| crystal | space group | system | theory | remark | highest zone-center phonon frequency [cm-1] |
|---|---|---|---|---|---|
| NiPtSi | No. 216 | external pressure of 5 GPa | DFT (PBE) | without LO-TO splitting | 280 |